First-principles data

Br3 Ca4 Cl1 S4 Tl4 (space group R3m, No. 160) by HSE (remark: doubtful: it includes the strain energy of another functional's geometry) -> formation energy referenced to the R3m phases of CaTlSCl and CaTlSBr 0.074 meV per atom